Calculated properties

Pt₄CuSn intermetallic (C2/m) by MACE-MPA-0 (machine-learned potential) → lowest ω_opt(Γ) (< 0 if imaginary) 65.41 cm^-1
LaPd₉In₂ intermetallic (P4/mmm), neutral lanthanum-on-indium antisite defect, 24-atom cell by HSE12s → density of states N(E) averaged over approximately EF ± 0.4 eV 0.212 states/eV per atom
HfZrGe₂As₂ (P4mm), neutral hafnium-site vacancy, 24-atom cell by DFT-LDA → density of states N(E) averaged over approximately EF ± 0.4 eV 0.483 states/eV per atom
Sc₂IrAg intermetallic (P4/mmm), silver-site lead, 1 in 8 by r²SCAN+SOC (remark: doubtful: it includes the strain energy of another functional's geometry) → substitution energy E_sub 0.24 eV
VFeCoGa intermetallic (F4̄3m), gallium-site germanium, 12.5% Ge by r²SCAN (remark: doubtful) → lattice parameter a 5.733 angstrom, ⟨d⟩ from the doped site to its 8 NNs 2.494 angstrom, relative variation of the volume per atom 1.385 %
scandium indium gallium oxide (Sc₂InGaO₆) (R3̄) by AM05 → bulk modulus K 138 GPa
PdAsO4 (I41md), Pb substituting for As, 1 in 6 by OFR2 (remark: doubtful: it includes the strain energy of another functional's geometry) → substitution energy E_sub 0.76 eV
tungsten titanium oxide (WTiO₄) (I4₁md) by HSE (remark: doubtful: it includes the strain energy of another functional's geometry) → formation energy from the elements -2.39 eV/atom
Be₁₂Ti intermetallic (C2/m), neutral beryllium-site vacancy (12-fold site), 26-atom cell by GGA-PBEsol (remark: doubtful: it relaxed to a cell whose proportions differ from the given one's by over 8%) → density of states N(E) averaged over approximately EF ± 0.4 eV 0.222 states/eV per atom
chalcopyrite AISe (I4̄2d), silver-site lutetium, 1 in 8 by vdW-DF2 → computed energy gap between occupied and unoccupied states 0.000 eV
K4Au2PBi (Amm2) by HSE → cell volume per atom 32.8 Å3/atom
6R-CaSi2 (R-3m), (11-20) surface, 7.7 Å film by mBEEF → density of states N(E) averaged over approximately EF ± 0.2 eV 0.287 states/eV per atom
titanium aluminum antimonide (Ti₈AlSb₂) (C2/m), (001) facet, 12.7 Å film by HISS → work function Φ 3.88 eV
PdAl₃ intermetallic (Pnma), (100) facet, 10.1 Å film by r²SCAN (remark: doubtful: the cells may differ in a second way, such as a distortion that only some of them made, so their differences needn't come from the stated change) → density of states N(E) averaged over approximately EF ± 0.2 eV 0.316 states/eV per atom
Sr₃PtIn₃Sn₂ intermetallic (P6̄2m) by r²SCAN → computed bandgap energy 0.00 eV
cesium yttrium indium bromide (CsYIn₂Br₆) (R3), neutral indium-site vacancy (site 2 of 2), 30-atom cell, from the pure elements by GGA-PBEsol → defect formation energy 0.57 eV
titanium iridium silicide (Ti₂IrSi₂) (P4/mbm), (100) facet, 12.2 Å film by r²SCAN+rVV10 → density of states N(E) averaged over approximately EF ± 0.2 eV 0.493 states/eV per atom
vanadium ruthenium germanide (V₁₂RuGe₃) (Pmmm), neutral vanadium-site vacancy (site 3 of 5), 32-atom cell by GGA-PBEsol → density of states N(E) averaged over approximately EF ± 0.4 eV 1.012 states/eV per atom
α-P3N5 (C2/c), Sn substituting for P (site 1 of 2), 1 in 12 by PBEsol+D3(BJ) (remark: doubtful: the moment doesn't fit the electron count, so bands are partly filled on this k-mesh) → computed largest gap near EF 3.244 eV, computed energy gap between occupied and unoccupied states 0.000 eV; vs lab value: P3N5 (amorphous): optical gap 5.1 eV (film, approximate value)
Y₃Rh₂NiIn₃ intermetallic (P31m), yttrium-site scandium, 1 in 9 by r²SCAN+rVV10 → substitution energy E_sub 0.26 eV
Cr5Te6Se2 (C2/m), neutral Te-on-Cr antisite (next to 2 Se and 4 Te), 26-atom cell by r²SCAN → density of states N(E) averaged over approximately EF ± 0.4 eV 0.257 states/eV per atom, spin polarization near the Fermi level 62.48 %, total magnetic moment per cell 26.25 μB, maximum local spin moment 3.292 μB
Ge8S3Se3Te2 (Cm), Al substituting for Ge (site 2 of 6), 1 in 16 by HISS → computed largest gap near EF 0.797 eV, computed energy gap between occupied and unoccupied states 0.797 eV, total magnetic moment per cell 1 μB, maximum local spin moment 0.259 μB
TiTaNbRu₃ intermetallic (P4mm), neutral tantalum-on-titanium antisite defect, 24-atom cell, from the pure elements by HSE (remark: doubtful: it includes the strain energy of another functional's geometry) → defect formation energy 0.83 eV
strontium lanthanum copper selenide (SrLaCuSe₃) (P2₁/m), (010) facet, 8.2 Å film by r²SCAN → surface energy γ 0.69 J/m²